Simulation summary

InGaZnO4 in a low-density amorphous state at 4.75 g/cm³, Zn atom (bonded to 4 O; 2.69 Å from the defect) at an O vacancy holding one H (charge -1; as H on metal; the missing O was bonded to 2 In and 1 Ga; nearest metals Ga at 1.8 Å, In at 2.2 Å, Zn at 2.7 Å, Ga at 3.0 Å and In at 3.2 Å) by r2SCAN meta-GGA (remark: such values missed their lab check; a learned potential made the glass; it may ionize in a larger cell; metals trap two of the electrons, and in HSE06 such forms are almost never as stable as charge +1) => nuclear quadrupole coupling constant C_Q of ⁶⁷Zn -17.8 MHz, EFG tensor asymmetry 0.76